Compound & Space group & Case & Method & Remark & Result \\
\hline
MgTiN₂ & R-3m & (10-14) surface plane & the study of adsorption in HSE06 (starting from r2SCAN+rVV10's structures) & - & adsorption energy of CO by HSE06 -0.23 eV \\
YSc2Mg2 & I4/mmm & - & r2SCAN & - & net magnetic moment 0.21 μB/atom \\
Ge₃Te₂Se & P-3m1 & (10-13) surface plane & r2SCAN+rVV10 & perhaps lowered by a distortion & surface energy 0.35 J/m2 \\
Tl9SbTe6 & I4 & (121) surface & r2SCAN+rVV10 & perhaps lowered by a distortion & surface energy 0.37 J/m2 \\
Sr₂Bi₂Te₅ & P-3m1 & (0001) surface plane & r2SCAN+rVV10 & - & ionization energy 5.99 eV \\
BaMgO₂ & R-3m & - & r2SCAN & - & formation energy -2.50 eV/atom \\
CaPt₃Al₂ & P6/mmm & - & r2SCAN & - & shear modulus 81 GPa; Young's modulus 206 GPa \\
PbZn15O16 & Cm & - & B3LYP & - & formation energy -1.60 eV/atom \\